Simulation summary

amorphous InGaZnO4 of low density (4.75 g/cm³), O atom (bonded to 2 Ga and 1 Zn; 3.94 Å from the defect) at an O vacancy (charge +2; the missing O was bonded to 1 In, 1 Ga and 1 Zn; nearest metals Zn at 1.9 Å, In at 2.2 Å, Ga at 2.5 Å, Ga at 3.2 Å and Ga at 3.3 Å)
functional: r2SCAN meta-GGA
remark: not checked against measurements; a learned potential made the glass; without the cell's charged background, about 0.2 eV higher per unit of positive charge; with the core hole its sign may differ
O 1s XPS binding energy shift (initial-state approximation) referenced to the mean of all O sites in the defect-free film: 0.14 eV
O 1s binding energy shift without final-state effects, relative to the same atom in the absence of the defect: 0.00 eV